Calculated properties

Crystal; Symmetry; Functional; Remark; Energy of mixing from LiLuTe2 and AgLuTe2 in the P-3m1 structure [meV/atom]
trigonal LiAg₃Lu₄Te₈; P3̄m1, No. 164; PBEsol0; doubtful: it includes the strain energy of another functional's geometry; -2.647
Li3AgLu4Te8; P-3m1; DFT-PBEsol; -; 1.813